{"compound": "Si-O cleavage by aqueous HF/H₃PO₄ in a Si(OSiH₃)F₂-OSiH₃ cluster representing SiO₂", "system": "microsolvated by 3 additional H2O, c(preassociated etchant) = 1 mol/L, associative path", "method": "PBE0-D3(BJ)/SMD//B3LYP-D4", "remark": "this method missed its lab check", "Gibbs energy change ΔG for forming the prereaction complex from the separated reactants at 25 °C [kJ/mol]": 34.5, "G_rel of the 1st TS (forming Si–F bond, 25 °C, zero at separated reactants) [kJ/mol]": 57.3, "relative Gibbs energy of intermediate 1 (adduct, 25 °C, separated reactants = 0) [kJ/mol]": 29.6, "Gibbs free energy of the second intermediate (adduct) relative to the separated reactants at 25 °C [kJ/mol]": 40.0, "TS3 free energy vs. free reactants (Si-O bond rupture, 25 °C) [kJ/mol]": 50.6, "relative free energy of the product complex (PC) at 25 °C, with the sum of the isolated reactants set to zero [kJ/mol]": 35.8}
{"compound": "aqueous cleavage of the Sb-O bond of Sb(OH)2-OSb(OH)2 (a cluster model of the native oxide of a III-V compound of Sb) by water", "system": "3 additional explicit water molecules, pure water, associative mechanism", "method": "ωB97M-V/SMD//B3LYP-D4", "remark": "this method missed its lab check", "Gibbs energy change ΔG for forming the prereaction complex from the separated reactants at 25 °C [kJ/mol]": 15.6, "G_rel of the 1st TS (forming Sb–O bond, 25 °C, zero at separated reactants) [kJ/mol]": 20.5, "relative Gibbs energy of intermediate 1 (adduct, 25 °C, separated reactants = 0) [kJ/mol]": 15.7, "Gibbs free energy of the second intermediate (adduct) relative to the separated reactants at 25 °C [kJ/mol]": 68.8, "G_rel of the 3rd TS (2 H transfers, T = 25 °C, separated reactants as reference) [kJ/mol]": 78.4, "Gibbs free energy of the third intermediate (adduct) relative to the separated reactants at 25 °C [kJ/mol]": 24.0}
{"compound": "breaking of the Ga-O bond in a cluster model of Ga₂O₃, GaF₂(H₂O)-OGa(OH)₂(H₂O), on reaction with OH⁻ in the aqueous phase", "system": "3 extra explicit H2O, [etchant] = 1 M, hydrolysis pathway", "method": "ωB97M-V/C-PCM//B3LYP-D4", "remark": "this method missed its lab check; includes the metal's uptake of water; the metal may hold too few waters; forms with a further bridge, which can be much lower, were left out", "Gibbs energy change ΔG for forming the prereaction complex from the separated reactants at 25 °C [kJ/mol]": -98.3, "ΔG‡ (Ga–O cleavage, 25 °C, vs. separated reactants) [kJ/mol]": -71.3, "relative free energy of the product complex (PC) at 25 °C, with the sum of the isolated reactants set to zero [kJ/mol]": -71.7}
{"compound": "Si-Si bond oxidation by peracetic acid in water (Si cluster model Si(SiH₃)F₂-SiH₃)", "system": "1 M etchant, +3 explicit H2O, multi-step oxidation", "method": "r2SCAN-D4/SMD//B3LYP-D4", "remark": "this method missed its lab check", "Gibbs energy change ΔG for forming the prereaction complex from the separated reactants at 25 °C [kJ/mol]": 24.0, "Gibbs free energy difference ΔG at 25 °C of transition state 1 (Si-O formation accompanied by H transfer) with respect to the sum of the isolated reactants [kJ/mol]": 28.0, "relative Gibbs energy of the intermediate adduct (25 °C, separated reactants taken as zero) [kJ/mol]": 18.5, "Gibbs free energy of TS2 (Si–O bond formation, Si–Si and O–O bond cleavage) relative to the separated reactants at 25 °C [kJ/mol]": 11.3, "relative free energy of the product complex (PC) at 25 °C, with the sum of the isolated reactants set to zero [kJ/mol]": -517.0}
{"compound": "aqueous cleavage of the P-O bond of PO(OH)2-OPO(OH)2 (a cluster model of phosphosilicate glass) by water (helped by H3PO4)", "system": "direct mechanism with no adduct intermediate, 3 additional explicit waters, etchant concentration 1 mol/L", "method": "ωB97M-V/C-PCM//B3LYP-D4", "remark": "this method missed its lab check", "Gibbs energy change ΔG for forming the prereaction complex from the separated reactants at 25 °C [kJ/mol]": -29.1, "Gibbs free energy of the transition state (P–O formation, P–O cleavage and 2 H transfers) relative to the separated reactants at 25 °C [kJ/mol]": 92.9, "relative free energy of the product complex (PC) at 25 °C, with the sum of the isolated reactants set to zero [kJ/mol]": -57.5}
{"compound": "oxidation of the Ge–Si linkage in the SiGe model compound Ge(OH)₃–SiH₃ with AcOOH in H2O", "system": "1 M etchant, +3 explicit H2O, multi-step oxidation", "method": "ωB97M-V/C-PCM//B3LYP-D4", "remark": "this method missed its lab check", "Gibbs energy change ΔG for forming the prereaction complex from the separated reactants at 25 °C [kJ/mol]": 25.6, "Gibbs free energy of the first transition state (Si-O bond formation and 2 H transfers) relative to the separated reactants at 25 °C [kJ/mol]": 76.9, "Gibbs free energy of the first intermediate (bond intact) relative to the separated reactants at 25 °C [kJ/mol]": 72.9, "Gibbs free energy of the second transition state (H transfer) relative to the separated reactants at 25 °C [kJ/mol]": 75.1, "Gibbs energy of the second intermediate relative to the separated reactants (with the bond whole, 25 °C) [kJ/mol]": 74.2, "Gibbs energy of the third intermediate relative to the separated reactants (with the bond broken and nothing in its place, 25 °C) [kJ/mol]": 4.1}
{"compound": "Ge-Si cleavage by aqueous HF/HCl in a Ge(SiH₃)(OH)₂-SiH₃ cluster representing SiGe", "system": "microsolvated by 3 additional H2O, c(preassociated etchant) = 1 mol/L, associative path", "method": "ωB97M-V/C-PCM//B3LYP-D4", "remark": "this method missed its lab check", "Gibbs energy change ΔG for forming the prereaction complex from the separated reactants at 25 °C [kJ/mol]": 7.7, "Gibbs free energy difference ΔG at 25 °C of transition state 1 (Ge-F formation accompanied by H transfer) with respect to the sum of the isolated reactants [kJ/mol]": 10.1, "relative Gibbs energy of the intermediate adduct (25 °C, separated reactants taken as zero) [kJ/mol]": -8.3, "Gibbs free energy of TS2 (Ge–Si bond cleavage with H transfer) relative to the separated reactants at 25 °C [kJ/mol]": 147.4, "relative free energy of the product complex (PC) at 25 °C, with the sum of the isolated reactants set to zero [kJ/mol]": -31.0}
{"compound": "neutral aqueous hydrolysis of Ga(OH)₂(H₂O)–AsH₂ (a cluster mimicking GaAs) at the Ga–As bond", "system": "1 further explicit water, in pure water, hydrolysis", "method": "ωB97M-V/C-PCM//B3LYP-D4", "remark": "this method missed its lab check; includes the metal's uptake of water; the metal may hold too few waters", "Gibbs energy change ΔG for forming the prereaction complex from the separated reactants at 25 °C [kJ/mol]": -4.0, "Gibbs energy of the first transition state relative to the separated reactants (3 H transfers, 25 °C) [kJ/mol]": 87.1, "free energy ΔG of the uncleaved intermediate (no group other than water added to the metal) measured from the separate reactants at 25 °C [kJ/mol]": 50.7, "Gibbs energy of the second transition state relative to the separated reactants (Ga-O forms and Ga-As breaks, 25 °C) [kJ/mol]": 67.8, "relative free energy of the product complex (PC) at 25 °C, with the sum of the isolated reactants set to zero [kJ/mol]": 19.9}